Compound  Space group  Case  Functional  Remark  Result
gas-phase DEA channel Ru(CO)2(N2) + e⁻ → Ru(CO)(N2)⁻ + CO  -  -  ωB97M-V//ωB97X-D3(BJ)  not checked against measurements  thermochemical reaction threshold ΔE(0 K) 0.48 eV
non-crystalline In–Ga–Zn oxide with [In]:[Ga]:[Zn] = 1:1:2  -  Ga atom (bonded to 4 O at 1.81 to 1.89 Å) (the higher in coupling of 2 such), defect-free, quenched sample 1  r2SCAN with semicore states  such values missed their lab check; a learned potential made the glass  ⁷¹Ga quadrupole coupling constant (C_Q) 23.7 MHz
low-density a-InGaZnO4 (ρ = 5.24 g/cm³)  -  In atom (bonded to 4 O; to 5 O without the defect; 2.28 Å from the defect) at an O vacancy (charge 0; the missing O was bonded to 1 In, 1 Ga and 1 Zn; nearest metals Ga at 1.5 Å, Zn at 1.7 Å, In at 2.3 Å, Zn at 3.0 Å and Zn at 3.2 Å)  r²SCAN  such values missed their lab check, which had only other elements; a learned potential made the glass; the structure isn't a minimum in HSE06  nuclear quadrupole interaction constant C_Q(¹¹⁵In) 389 MHz; electric field gradient asymmetry parameter 0.47
the aqueous cleavage of the Ge-Si bond of Ge(GeH3)(SiH3)(OH)-SiH3 (a cluster model of SiGe) by OH⁻  -  3 further explicit waters, etchant at 1 mol/L, associative path  ωB97M-V/SMD//B3LYP-D4  this method missed its lab check; the change with temperature is unreliable; ωB97M-V's barriers for Ge and SiGe are far above those from measured etch rates  largest free energy barrier at 80 °C measured from the reactants or any preceding minimum 98.4 kJ/mol; common logarithm of the transition-state theory (TST) rate per bond per second in 1 molar etchant at 80 °C -1.7
CH3F adsorbate on a Mo/Si-terminated (110) slab of tetragonal MoSi2  -  -  detailed balance with unit sticking on r2SCAN+rVV10//rev-vdW-DF2  the same calculation in rev-vdW-DF2 missed its lab check on binding energies  base-10 logarithm of the desorption rate constant in s⁻¹ at 200 °C 10.1; base-10 logarithm of the desorption rate constant in s⁻¹ at 300 °C 10.8; base-10 logarithm of the desorption rate constant in s⁻¹ at 400 °C 11.3
m-ZrO2(-111) hydroxylated with 4.5 bridging OH nm⁻²  -  reaction O-[C3H9Si]* + MoCl5 → O-MoCl4* + [C3H9Si]Cl at a full inhibitor layer of (dimethylamino)trimethylsilane (bound by SiMe3(NMe2) + H* → SiC3H9* + C2H7N; 3.0 per nm²), less one molecule per cell,, 1.33 nm² cell  r2SCAN+rVV10  not checked against measurements; other bonds change too  energy of the adsorbed products relative to the separated reactants -2.99 eV; reaction energy between isolated reactants and isolated products -2.43 eV
gaseous GaMe2(iBu)  -  name: isobutyldimethylgallium  ωB97M-V//ωB97X-D3(BJ)  the ion is at best metastable  Ga 4p character of the added electron's orbital in the geometry-optimised anion 59 %; Ga 4s character of the added electron's orbital in the geometry-optimised anion 13 %; H 1s character of the added electron's orbital in the geometry-optimised anion 7 %; C 2p character of the added electron's orbital in the geometry-optimised anion 7 %; C 2s character of the added electron's orbital in the geometry-optimised anion 4 %; fraction of the relaxed anion's excess-electron orbital outside the occupied free-atom shells 9 %
MgO  -  magnesium-site tin (SnMg), in its lowest form at each charge  HSE  not checked against measurements  diagonal component of the isotropic elastic dipole tensor, P11 = P22 = P33 (charge state 0, positive for lattice expansion) 18.0 eV
Si-terminated TiSi(210) slab with CN adsorbed (bulk axes b < c < a)  -  -  r2SCAN+rVV10//rev-vdW-DF2  the same calculation in rev-vdW-DF2 missed its lab check  energy of formation from CH4(g), NH3(g) and H2(g) 2.29 eV
Co(0001) (clean surface)  -  MoO2Cl2 adsorbed, 0.84 nm² cell, gas at 10 Pa  transition-state theory on r2SCAN+rVV10  -  log₁₀ of the equilibrium fractional surface coverage of the undissociated molecule at 250 °C, reactions excluded 0.0
layered hexagonal (held flat) Al0.83Sc0.17N with Ga on 50% of the cation sites  -  stress-free, one quasi-random Ga24Al16Sc8N48 cell  r²SCAN  -  lattice constant a 3.374 angstrom; cell parameter c 4.462 angstrom
ZrHfO4  Pc  hafnium-site lanthanum (LaHf), polar orthorhombic phase, Hf and Zr in alternate (001) planes, charge 0, spin 1/2, about C1 symmetry, nucleus: Hf with 7 O at 2.02 to 2.23 Å, 2.2 Å from the atom with the most spin  r2SCAN on HSE06 geometries  a lower, rearranged state exists; the defect's images may have set the spin's place  net unpaired spin inside the atomic Voronoi polyhedron -0.015 electrons